Calculated properties

With r2SCAN+rVV10//rev-vdW-DF2, we obtain for the reaction Ru(EtCp)(dmpd)* → Ru(CH3C(CH)CHC(CH2)CH3)(EtCp)* + H* on Ru(0001) precovered with 1.3 dmpd per nm² (1.59 nm² cell, dmpd: 2,4-dimethylpentadienyl) (remark: the same calculation in rev-vdW-DF2 missed its lab check on clean surfaces' barriers; it binds differently on the clean surface) a coverage-induced shift of the transition-state energy from its clean-surface value, both relative to the gas phase of 0.68 eV.
With r2SCAN+rVV10//rev-vdW-DF2, we obtain for the reaction SiCH3* + H* → CH4* + Si* on Si-terminated tetragonal MoSi2(112) precovered with 14.5 O per nm² (1.24 nm² cell) (remark: the same calculation in rev-vdW-DF2 missed its lab check on clean surfaces' barriers; the layer has a lower arrangement that the search missed; the surface itself rearranges; the layer rearranges into a higher form than its reference, and a lower one may exist; may include a further rebuilding of the surface) a coverage-induced shift of the transition-state energy from its clean-surface value, both relative to the gas phase of 0.59 eV.
With optB88-vdW//rev-vdW-DF2, we obtain for the elementary step H₂* → 2H* on Mo(110) in the presence of 2.3 C₆H₆* per nm² (1.75 nm² cell) (remark: the same calculation in rev-vdW-DF2 missed its lab check on clean surfaces' barriers; the clean surface's cell may differ in width) a coverage-induced shift of the transition-state energy from its clean-surface value, both relative to the gas phase of -0.06 eV.
Calculations on the dissociation of adsorbed NH₃ into adsorbed NH₂ and H on Rh(111) with 1.3 preadsorbed Cp ligands per nm² (1.57 nm² cell) with optB88-vdW//rev-vdW-DF2 (remark: the same calculation in rev-vdW-DF2 missed its lab check on clean surfaces' barriers; the clean surface's cell may differ in width) yield a coverage-induced shift of the transition-state energy from its clean-surface value, both relative to the gas phase of 0.09 eV.
With RPBE//rev-vdW-DF2, we obtain for the reaction Si2H6* + Br* → SiH3SiH2* + HBr* on Si-terminated C54-TiSi2(111) precovered with 8.8 Br per nm² (1.36 nm² cell) (remark: the layer has a lower arrangement that the search missed; the barrier may be too high, as the path starts above the reactants' lowest state; the surface itself rearranges; the layer rearranges into a lower form than its reference; the search may have missed a lower arrangement of the layer; may include a further rebuilding of the surface; the layer is metastable; it binds differently on the clean surface) a coverage-induced shift of the transition-state energy from its clean-surface value, both relative to the gas phase of 2.30 eV.
With RPBE//rev-vdW-DF2, we obtain for the reaction Cu(hfac)2* → Cu(CF3C(O)CC(CF3)O)(hfac)* + H* on Al-terminated θ-CuAl2(001) precovered with 21.9 Cu per nm² (1.83 nm² cell, hfac: hexafluoroacetylacetonate) (remark: the surface itself rearranges; counts from the reactant's rearranged layer; the layer is metastable; it binds differently on the clean surface) a coverage-induced shift of the transition-state energy from its clean-surface value, both relative to the gas phase of 2.36 eV.
With RPBE//rev-vdW-DF2, we obtain for the reaction HCl* + O* → OH* + Cl* on Ni/Si-terminated NiSi(111) precovered with 10.4 O per nm² (1.16 nm² cell) (remark: the layer has a lower arrangement that the search missed; the surface itself rearranges; the layer rearranges into a higher form than its reference, and a lower one may exist; the search may have missed a lower arrangement of the layer; may include a further rebuilding of the surface; it binds differently on the clean surface; the top lies below the separated reactants or products) a coverage-induced shift of the transition-state energy from its clean-surface value, both relative to the gas phase of -0.24 eV.
Calculations on the reaction Ir(acac)3* + O* → Ir(CH3C(O)CC(CH3)O)(acac)2* + OH* on Ir(111) precovered with 5.0 O per nm² (1.61 nm² cell, acac: acetylacetonate) with r2SCAN+rVV10//rev-vdW-DF2 (remark: the same calculation in rev-vdW-DF2 missed its lab check on clean surfaces' barriers; the barrier may be too high, as the path starts above the reactants' lowest state; the clean surface was searched harder than the layer; the clean surface's cell may differ in width) yield a coverage-induced shift of the transition-state energy from its clean-surface value, both relative to the gas phase of 0.55 eV.